First-principles data

LAK on r2SCAN geometries predicts that an H atom (neighbours Ga at 1.57 Å (which has 4 O), Ga at 2.07 Å (3 O); nearest O at 2.36 and 2.46 Å) at an O vacancy holding one H (charge -1; as H on metal; the missing O was bonded to 3 Ga; nearest metals Ga at 1.4 Å, Ga at 1.7 Å, Ga at 2.1 Å, Ga at 3.1 Å and Ga at 3.5 Å) in Ga<sub>2</sub>O<sub>3</sub> in the amorphous state (remark: such values missed their lab check, which had only other elements; a learned potential made the glass; metals trap two of the electrons) has a nuclear quadrupole coupling constant C_Q of ²H of 0.075 MHz and an electric-field-gradient (EFG) asymmetry η of 0.22.

HISS predicts that S on O's site in rutile SnO2 (space group P42/mnm) (net spin 0 μB at charge +6 and 1 μB at charge +5, in a metastable form at charge +5) (remark: it has rearranged away from the named sites; one charge is never the lowest (negative U); the same atoms are lower as another defect; an unsure charge correction; this method missed its lab check) has a (+6/+5) charge transition level above the VBM of 2.48 eV and a (+6/+5) charge transition level below the CBM of 1.57 eV.

HSE06 ΔSCF on r2SCAN geometries predicts that the O atom (of those within 4 Å) whose 1s level changes most at interstitial H (charge -1) in amorphous In-Ga-Zn oxide (In:Ga:Zn = 1:2:1) (remark: not checked against measurements; a learned potential made the glass; without the cell's charged background, about 0.2 eV higher per unit of positive charge; most sites include a lasting rearrangement of the glass; most sites probably have a lower form) has an O 1s core-level shift (CLS) averaged over the 3 sites with 1 In, 1 Ga and 1 Zn as bonded neighbours, referenced to the mean O binding energy in the defect-free film of -0.34 eV.

LAK on r2SCAN geometries gives a Ga atom (bonded to 4 O; 2.88 Å from the defect) at an O vacancy holding one H (charge +1; as H on metal; the missing O was bonded to 1 Ga and 2 Zn; nearest metals Zn at 2.0 Å, Ga at 2.1 Å, Zn at 2.3 Å, Ga at 2.9 Å and Ga at 3.2 Å) in amorphous gallium zinc oxide with an atomic Ga:Zn ratio of 1:1 (remark: such values missed their lab check; a learned potential made the glass) a ⁷¹Ga NMR quadrupolar coupling parameter C_Q of 22.5 MHz.

harmonic transition-state theory on r2SCAN+rVV10//rev-vdW-DF2 gives surface decomposition of CH<sub>3</sub>CHCH<sub>2</sub>* to CH<sub>3</sub>CCH<sub>2</sub>* + H* on the Al termination of NiAl(100) (remark: the same calculation in rev-vdW-DF2 missed its lab check on barriers) a base-10 logarithm of the forward reaction rate constant in s⁻¹ at 200 °C of 2.5, a base-10 logarithm of the forward reaction rate constant in s⁻¹ at 300 °C of 4.4, a base-10 logarithm of the forward reaction rate constant in s⁻¹ at 400 °C of 5.7, a log10 of the reverse rate coefficient in s⁻¹ per surface site at 300 °C, for unit coverages of the reacting species of 3.6 and a log10 of the reactive sticking coefficient at 300 °C of 0.0.

r2SCAN+rVV10 gives Co_3 on TiN(111) terminated by a complete O layer in the sites of the next N layer, with one-third of the O atoms carrying H (best structure from the search, no reaction with the substrate) (remark: this method missed its lab check; rests on an intact structure that is metastable against reacting with the surface; an idealized termination) an average adatom–adatom binding energy per atom of the cluster, isolated-adatom reference (positive = attractive) of 0.68 eV, an energy required to detach a single atom from the cluster onto the bare surface as an isolated adatom of 1.27 eV and an E<sub>b</sub>/n relative to isolated gas-phase atoms (positive = bound) of 2.46 eV.

rev-vdW-DF2 gives the reaction Cu(Cp)* → Cu(cyclo[CCHCHCHCH])* + H* on Al/Cu-terminated η2-CuAl(001) (axes b < c < a) (remark: this method missed its lab check) an E<sub>TS</sub> − E<sub>IS</sub>, with the adsorbed reactant as initial state of 1.34 eV.

transition-state theory on r2SCAN+rVV10 with RPBE's prefactor predicts that a single Ir adatom at a densely packed step edge of Ni(100) (remark: this method missed its lab check on barriers; the adatom is metastable, as it's lower once it enters or rearranges the surface; the prefactor is assumed, and may be tenfold off) has a push-out rate per path for descending the step at 25 °C of 0.68 s⁻¹, a push-out rate per path for descending the step at 100 °C of 230 s⁻¹, a push-out rate per path for descending the step at 250 °C of 170000 s⁻¹ and a push-out rate per path for descending the step at 400 °C of 6.7e+06 s⁻¹.

transition-state theory on ωB97M-V//r2SCAN+rVV10 with a CCSD(T) cluster correction gives the reaction BCl3(g) + H* → BCl2* + HCl(g) (exchange with a surface group; the two bonds swap partners) at a surface Sn atom next to Ge on H-terminated Ge(001)-(2×1) (surface cell area 2.56 nm²) (remark: not checked against measurements) a log rate (base 10, s⁻¹ per free site) with the gas at 1 Torr as the initial state, at 300 °C of -9.3, a log rate (base 10, s⁻¹ per free site) with the gas at 1 Torr as the initial state, at 400 °C of -7.5, a log rate (base 10, s⁻¹ per free site) with the gas at 1 Torr as the initial state, at 500 °C of -6.2, a log k (base 10, s⁻¹) referenced to the adsorbed state, T = 300 °C of -0.5, a log k (base 10, s⁻¹) referenced to the adsorbed state, T = 400 °C of 1.6 and a log k (base 10, s⁻¹) referenced to the adsorbed state, T = 500 °C of 3.1.

r2SCAN on HSE06 geometries predicts that the complex formed by Mg on the Al site and Mg on the Al site in wurtzite AlN (charge 0, spin 1, about Cs symmetry, nucleus: Al with 4 N at 1.89 to 1.90 Å, 5.76 Å from the atom with the most spin) has an e²qQ/h of ²⁷Al of 1.32 MHz and a local spin population from Voronoi analysis of -0.004 electrons.

HSE06 hybrid DFT gives Hf on Al's site next to Mg on Al's site in α-Al2O3 (space group R-3c) (charge +1, spin 1/2, about C1 symmetry, nucleus: Mg with 6 O at 1.89 to 2.36 Å, part of the defect, 2.36 Å from the atom with the most spin) (remark: the isotropic part lacks core polarization) an A<sub>iso</sub>(²⁵Mg) of 2.02 MHz and a b(²⁵Mg) = (A∥ − a)/2 of -0.40 MHz.

r2SCAN + T-matrix and Boltzmann transport predicts that interstitial Al in 4H-SiC (4H polytype, +1 charge state, defect concentration 1×10²⁰ cm⁻³, free-carrier scattering neglected) (remark: this method missed its lab check on dopants that give free carriers; the defect's scattering is probably a little low) has an average rate of phonon scattering by defects at 2 THz of 0.29 ns⁻¹, an average rate of phonon scattering by defects at 3 THz of 1.7 ns⁻¹, an average rate of phonon scattering by defects at 4 THz of 7.5 ns⁻¹, an average rate of phonon scattering by defects at 6 THz of 130 ns⁻¹, an average rate of phonon scattering by defects at 8 THz of 150 ns⁻¹ and an average rate of phonon scattering by defects at 12 THz of 180 ns⁻¹.

r2SCAN meta-GGA gives an In atom (bonded to 6 O; 3.51 Å from the defect) at an O vacancy holding one H (charge +1; as H on metal; the missing O was bonded to 1 Ga and 3 Zn; nearest metals Ga at 1.8 Å, Zn at 2.1 Å, Zn at 2.4 Å, Zn at 2.5 Å and In at 3.2 Å) in non-crystalline In–Ga–Zn oxide with [In]:[Ga]:[Zn] = 3:2:1 (remark: such values missed their lab check, which had only other elements; a learned potential made the glass) a ¹¹⁵In nuclear quadrupole coupling constant (C_Q) of 182 MHz and an electric-field-gradient (EFG) asymmetry η of 0.51.

r2SCAN+rVV10 predicts that a free-standing (111) film of 6 cation layers cut from polar orthorhombic (Pca21) ZrO2 (polar axis c, 1×2 cell, with 2 × (OH⁻ added on the positive face and H⁺ added on the negative face), doped with 2 La for Zr and 1 O vacancy per 92 Å² cell, dopants in the outermost cation layer at the polarization's positive face) (remark: not checked against measurements; sensitive to the arrangement of H) has a change in E<sub>vac</sub>(positive polar face) − E<sub>vac</sub>(negative polar face) due to doping of -0.16 eV.

CCSD(T)//ωB97X-D3(BJ) predicts that the exchange reaction WCl<sub>5</sub>(g) + GeH<sub>4</sub>(g) → WHCl<sub>4</sub>(g) + GeH<sub>3</sub>Cl(g) (remark: not checked against measurements; strong spin-orbit coupling is left out; its basis overbinds saddles with such heavy atoms, so the barrier is probably too low) has an enthalpy of activation at 298 K (doublet pathway, from separated reactants) of 67.9 kJ mol⁻¹.

RPBE gives Li-doped Σ3 (111)[1-10] symmetric tilt grain boundary of fcc Cu (areal solute density 1/0.66 nm⁻²) (remark: only its sign in r2SCAN was checked against measurements) a change in ideal work of separation per segregant atom, Rice-Wang thermodynamic model, segregant at its most favourable site on either fracture surface (negative if embrittling) of -0.36 eV.

r2SCAN meta-GGA predicts that Pd on Mg's site in MgO (space group Fm-3m) (charge +2) (remark: such values missed their lab check, which had only other elements; the frozen core may make Mg's shifts 10 to 20% too large) has an initial-state Mg 2p BE shift vs. the perfect crystal (avg. of 9 atoms, 3.0 Å from defect center) of 0.82 eV.

rev-vdW-DF2 gives the band of the scissor of CH2 bonded to C and Zn (one mode per cell) at the reacting site after the step ZnEt2 → ZnEt* + Et* on clean Ir(111) (1.0 nm² supercell) (remark: not checked against measurements; the product may have lower forms) an IR intensity per cell with the field normal to the surface of 0.7 km/mol.

DFT (PBEsol) predicts that the band of the antisymmetric C-H stretch of CH3 bonded to N (2 modes per cell) at the reacting site before the step SiMe3* → SiMe2* + Me* (earlier: SiMe3(NMe2) dissociates at its bond to NMe2) on clean Ru(0001) (1.0 nm² supercell) (remark: not checked against measurements) has an IR intensity per cell with the field normal to the surface of 0.0 km/mol.

ωB97M-V//ωB97X-D3(BJ) predicts that the gas-phase ion-pair formation e⁻ + GeMe3(dmp) → GeMe3⁻ + dmp⁺ (rearranged) + e⁻ (dmp: 3-dimethylaminopropyl) (remark: not checked against measurements) has a thermodynamic energy threshold E<sub>thr</sub> at 0 K of 7.06 eV.

HSE06 on r2SCAN geometries gives ordered Sb-for-As substitution (1 per 4 As sites) in GaAs (space group F-43m, No. 216) (Ga<sub>4</sub>As<sub>3</sub>Sb (P-43m), uncharged cell, pure shear stress on (111) along [11-2], other stresses zero) (remark: on a coarse k-mesh that may miss the band edges) an E<sub>LUMO</sub> − E<sub>HOMO</sub> at the r²SCAN σ<sub>max</sub> (0 in case of carrier doping by the impurity) of 0.00 eV.

r2SCAN+rVV10 gives polar orthorhombic (Pca21) HfO2 with Gd on 6.25% of the cation sites and compensating vacancies on 1.56% of the O sites (clamped to the polar phase's (001) plane at -2% biaxial strain, in its own lowest orientation, one quasi-random Hf30Gd2O63 cell) a mean net Bader charge of Gd of 2.19 e, a mean net Bader charge of Hf of 2.73 e and a mean net Bader charge of O of -1.37 e.

RPBE ΔSCF on r2SCAN+rVV10 geometries gives a surface Ti atom (bonded to 8 Si, and to Cl and Sn of the adsorbate; level with the adsorbate-free surface's top heavy atom; one of 2 alike) beside reacted SnCl4 (split into Cl2Sn (on Si and Ti) and 2 × Cl (on Ti)) on bare C54-TiSi2(001) (coverage 0.64 per nm²) (remark: its lab check passed, but had no case like this; the thin slab distorts; the surface is metastable, as it has a lower form; other products may be lower) a Ti 2p3/2 binding energy shift relative to the substrate peak of 0.73 eV.

PBEsol on HSE06 geometries gives the complex formed by Ga on the Zr site and N on the O site in monoclinic ZrO<sub>2</sub> (space group P2<sub>1</sub>/c, No. 14) (charge +3, spin 1/2, on the O site with 3 Zr at a mean 2.09 Å, about C1 symmetry, nucleus: Zr with 6 O at 2.00 to 2.29 Å and 1 N at 2.79 Å, 2.79 Å from the atom with the most spin) (remark: the isotropic part lacks core polarization) an axial hyperfine parameter b of ⁹¹Zr (defined by A∥ = a + 2b) of -2.38 MHz.